{"formula": "a single Re adatom on Al(111)", "xc": "r2SCAN+rVV10", "remark": "the adatom is metastable, as it's lower once it enters or rearranges the surface; functionals disagree on its spin", "adatom–Al bond length (shortest) at the most stable site [Å]": 2.37, "adatom z coordinate at its ground-state site, with the clean surface's topmost atom at z = 0 [Å]": 1.56, "adatom local spin magnetic moment, magnitude, by Hirshfeld analysis at the energetically most favourable site [μB]": 1.22}